{"compound": "Si", "system": "Pt at an interstitial site (Pt_{i}), charge +1, spin 1/2, about C2h symmetry, nucleus: Si with 4 Si at 2.32 to 2.36 Å, 2.32 Å from the atom with the most spin, mean of 2 alike", "method": "HSE06", "remark": "probably depends on the cell's size; the isotropic part lacks core polarization", "A_iso(²⁹Si) [MHz]": 4.53, "b(²⁹Si) (A∥ = a + 2b) [MHz]": -0.76}